| compound | symmetry | case | theory | remark | result |
|---|---|---|---|---|---|
| Al_5/ML-WSe2 (ML = monolayer) | - | lowest-energy non-flat-lying structure | r2SCAN+rVV10 | the program warned about an electronic state | r_min(Al-Al) within the cluster 2.54 Å; d_min(Se_surf) 2.61 Å; sum of the Bader charges of the cluster atoms 0.77 e; sum of the Hirshfeld spin moments of the cluster atoms 0.5 μB; metal–support adhesion energy of the whole cluster, with the free cluster held in its adsorbed shape (positive if bound) 1.44 eV |
| N2 adsorbed on hydroxylated rutile SnO2(110), with 4.7 terminal OH and 4.7 bridging OH per nm² | - | coverage 0.78 per nm², intact | r2SCAN+rVV10 | - | shortest O-H···N hydrogen bond length, from surface H to acceptor N 2.38 Å; largest adsorption-induced change in N-N bond length 0.000 Å |
| α-cristobalite SiO2(101) with 4.9 single silanols per nm² | - | surface O atom (bonded to Si, and to Nb of the adsorbate; 0.1 Å below the adsorbate-free surface's top heavy atom) beside reacted Nb(NtBu)(NEt2)3 (turned into C16H41N4Nb (with H2 from the slab, on O)), coverage 0.61 per nm² | r2SCAN ΔSCF on r2SCAN+rVV10 geometries | its lab check passed, but had no case like this; other products may be lower | O 1s binding energy (referenced to the vacuum level of the adsorbate-free surface, calibrated to one measured line) 536.43 eV; oxygen 1s core-electron binding energy shift (ΔCEBE) from the same level in the substrate -1.54 eV; initial-state contribution to the O 1s core-level shift relative to the substrate peak -0.52 eV; O 1s core-level shift from the substrate line (final-state part only) -1.02 eV |
| amorphous In-Ga-Zn-O (In:Ga:Zn = 2:1:1) | - | In atom (neighbours O at 2.05, 2.08, 2.16, 2.22 and 2.25 Å; nearest metal Zn at 3.02 Å; 2.57 Å from the defect) at interstitial H (charge +1; as a hydroxyl; nearest metals In at 2.6 Å, Ga at 2.6 Å, In at 2.6 Å, Ga at 2.6 Å and In at 2.9 Å) | LAK on r2SCAN geometries | such values missed their lab check, which had only other elements; a learned potential made the glass; includes a lasting rearrangement of the glass; the sign means little, as η is near 1 | C_Q(¹¹⁵In) -312 MHz; asymmetry parameter η of the electric field gradient tensor 0.96 |
| w-aluminum nitride | - | S in an interstitial position, at the energy minimum of the migration path | DFT (PBEsol) | not checked against measurements | relaxation volume in charge state 0 18.4 Å^3 |
| Ta at the Σ11 [1-10] symmetric tilt grain boundary with (113) boundary plane in fcc Ir | - | sitting substitutionally on Ir positions, solute excess counted as 1.17 solute atoms per nm² | r2SCAN meta-GGA | - | minimum Ta-Ir distance 2.73 Å; Bader charge of the Ta solute 1.77 e; solute-induced expansion normal to the boundary (relative to the clean boundary) 0.02 Å |
| polar orthorhombic (Pca21) HfO2 with Ca on 3.12% of the cation sites and compensating vacancies on 1.56% of the O sites | - | (111)-oriented film, ε = +2% (biaxial), one Hf31CaO63 special quasirandom structure, monodomain, x1 along the long cell axis, x3 along P referenced to fluorite | DFT (PBEsol) | not checked against measurements | elastic tensor component C44 78 GPa; elastic tensor component C55 65 GPa; elastic tensor component C66 102 GPa |
| neutral Ta atom interacting with a neutral Re atom in vacuum | - | lowest-lying state found, taken as positive with the positive pole at Re | scalar-relativistic r2SCAN | - | dipole moment at R = 1 Å -0.26 D; dipole moment at R = 1.1 Å -0.35 D; dipole moment at R = 1.2 Å -0.38 D; dipole moment at R = 1.3 Å -0.47 D; dipole moment at R = 1.4 Å -0.61 D; dipole moment at R = 1.5 Å -0.76 D |
| transformation of SiF(NH2)2(NHSiH3) plus H2O2 into SiH3(NH2) plus SiF(NH2)2(OOH) under aqueous conditions | - | undissociated species, c = 1 mol/L, pure H2O as implicit solvent only | PBE0-D3(BJ)/SMD//B3LYP-D4 | checked against only a few measurements | Gibbs free energy of reaction at 25 °C -13.3 kJ/mol |
| amorphous Ga-Zn oxide (Ga:Zn = 1:2) | - | Zn atom (neighbours O at 1.91, 1.94, 2.03 and 2.03 Å; nearest metal Zn at 2.95 Å; 5.06 Å from the defect) at an O vacancy holding one H (charge 0; as H on metal; the missing O was bonded to 1 Ga and 2 Zn; nearest metals Zn at 1.4 Å, Zn at 2.0 Å, Ga at 2.6 Å, Ga at 3.2 Å and Zn at 3.5 Å) | LAK on r2SCAN geometries | not checked against measurements; a learned potential made the glass; the isotropic part lacks core polarization; this form is never the stable one in HSE06 | isotropic part of the ⁶⁷Zn hyperfine interaction 10.1 MHz; ⁶⁷Zn hyperfine principal value (smallest in magnitude) 8.9 MHz; principal ⁶⁷Zn hyperfine coupling constant of intermediate magnitude 9.5 MHz; ⁶⁷Zn hyperfine principal value (largest in magnitude) 11.8 MHz |
| BN | F-43m | Al on B's site, neutral, 1e20 defects/cm³ | r2SCAN + T-matrix and Boltzmann transport | this method missed its lab check | phonon thermal conductivity at 200 K 863 W/mK; phonon thermal conductivity at 400 K 349 W/mK; phonon thermal conductivity at 600 K 276 W/mK |
| bare Cu(111) | - | reaction C2H3O2* + NH3 → AcOH + NH2* at a full inhibitor layer of acetic acid (bound by AcOH → C2H3O2* + ½ H2; 6.7 per nm²), 1.48 nm² cell, gas at 10 Pa | transition-state theory on optB88-vdW//r2SCAN+rVV10 | r2SCAN+rVV10 missed its lab check on layers' densities and losses; other bonds change too | log10 of the reactive sticking probability at 250 °C -8.7 |
| a-InGaZnO4 (low density, 4.75 g/cc) | - | Ga atom (bonded to 5 O at 1.86 to 2.01 Å), no defects, quench #4 | LAK on r2SCAN geometries | such values missed their lab check; a learned potential made the glass; the sign means little, as η is near 1 | gallium-71 quadrupolar coupling C_Q -8.3 MHz |
| H-passivated 4H-SiC(0001) with one H atom per top-layer Si | - | reaction Si-H* + MoO2Cl2 → Si-(MoO2Cl2·H)*, in-plane cell area 0.98 nm², pressure of the gas 10 Pa | transition-state theory on r2SCAN+rVV10 | this method missed its lab check on sticking probabilities; on the hexagonally stacked one of this polytype's two terraces | E_a(from adsorbed state, 250 °C) in the Arrhenius rate law 1.08 eV; log10 of the forward prefactor in s⁻¹ at 250 °C, with the adsorbed state as the initial state 11.6; log k (base 10, k in s⁻¹) for the surface reaction from the adsorbed state at 250 °C 1.2; decadic logarithm of the reverse reaction rate constant, k in s⁻¹, at 250 °C -2.4; log10 of the gross forward rate per site in s⁻¹ at 250 °C, not corrected for the reverse reaction -9.1 |
| bcc W(110) / one sheet of graphene / bcc W(110) junction | - | bottom→top, matched at 8:11:8 surface cells, ≤ 2% strain, relative twists 11° then 11° between adjacent close-packed rows, zigzag edge direction of the sheet | PBEsol + Landauer transport | the same calculation in r2SCAN missed its lab check on sharp joins of pure metals; an idealized interface; a layer is distorted or partly rebuilt | specific resistance 2.51 fΩ m²; mean electron reflectivity 69.3 %; area-normalized Landauer conductance 0.2763 ×10¹⁵ S/m² |
| c-silicon | - | C–H complex (C_i–H_i), global-minimum configuration found for each charge state | DD-r2SCAN | - | ΔV_rel (q = -1, E_F = E_V) 6.3 Å^3; trace of the relaxation volume tensor for q = -1, E_F at the CBM 9.0 Å^3; lower bound over defect orientations of the formation energy change per unit tensile biaxial strain in the (001) plane, charge -1, Fermi level at VBM -144 meV/%; (dE_f/dε_∥)_max over orientations, (001) biaxial strain, tension positive, q = -1, E_F = E_VBM 131 meV/%; dE_f/dε for uniaxial stress ∥ [110] (ε > 0 in tension, q = -1, E_F = E_VBM, min. over orientations) -77 meV/%; upper limit over orientations of the formation energy vs. tensile strain slope, uniaxial stress along [110], charge -1, Fermi energy at the valence band edge 107 meV/% |